Simulation summary

Within DD-PBE0 on r2SCAN geometries, an additional copper atom in the amorphous Si3N4 matrix (charge +1, Fermi level at the gap centre, ⟨lowest-energy site⟩ averaged over the simulation cells) (remark: not checked against measurements; a learned potential made the glass; the guest binds to a flaw of the glass in some cells) is found to have a solution energy (against a free Cu atom) of -2.32 eV.
Within r²SCAN, interstitial O in amorphous Ga-Zn oxide (Ga:Zn = 5:1) (at a site where it rests at charge 0 as a peroxide ion, with O bonded to Ga at 1.88 Å, Zn at 2.33 Å, and O bonded to Ga at 1.96 Å, Zn at 2.05 Å, Fermi level at the conduction band minimum, against ½O2) (remark: a learned potential made the glass; not checked against measurements, and a related check on crystals missed; one site in one model) is found to have a formation energy (charge 0) of 1.19 eV and a formation energy (charge -2) of -0.93 eV.